Calculated properties

* S3 Sc2 in Fddd, No. 70, cadmium-for-scandium substitution (site 1 of 2), 1 in every 16 substituted: HSE06 computed widest gap near the Fermi level 2.020 eV, computed gap between filled and empty levels 0.000 eV [observed: undoped S3 Sc2 (Fddd): band gap 2.8 eV]
* Ce3 Co2 La1 N2 Ni2 in Fmmm, No. 69: PBEsol volume 17.1 Å³/atom